According to ωB97M-V/SMD//B3LYP-D4 with no outer waters, the aqueous [Sn(HSO4)(H2O)4]⁺ ion (roughly square pyramidal, singlet, ligand bound by 1 sulfuryl O, protonated at sulfuryl O; ligand, in any protonation state: sulfate) has a WBI(Sn–O), ligand sulfuryl group of 0.26, a minimum tin–water Wiberg bond index of 0.17 and a maximum Sn–OH₂ Wiberg bond index of 0.33.